Calculated properties

Calculations on tetragonal (P42/nmc) HfO2 with La on 12.5% of the cation sites and W on 6.25% of the cation sites (stress-free, one quasi-random Hf26La4W2O64 cell) with DFT-PBEsol (remark: the same calculation in r2SCAN+rVV10 missed its lab check; the tetragonal cell is distorted, and is tetragonal only on average) yield a relative energy with respect to the ferroelectric Pca2_1 phase of -18.0 meV per formula unit.